At the r2SCAN meta-GGA level, trigonal ScRh₃Ga₂(0001) surface (space group No. 164) (half a plane of Sc termination above Rh) shows a scalar surface stress ½ Tr f (positive if tensile) of 1.6 N/m.
At the r2SCAN meta-GGA level, the (001) surface of BiCuO3 (space group Pnma) (ending in half a plane of Bi2Cu2 over O, 2 O, 2 O, O, Bi2Cu2 and O) shows a surface energy γ of 0.82 J/m^2.
At the r2SCAN meta-GGA level, A15 triniobium aluminide(111) surface (space group No. 223) (3 Nb termination above Al) shows a work function Φ of 3.67 eV.
According to r2SCAN meta-GGA, orthorhombic BaNb₈O₁₄(110) surface (space group No. 55) (half a plane of Ba₂O₂ termination above Nb, from the bulk band edges) has a VBM depth below vacuum of 3.64 eV.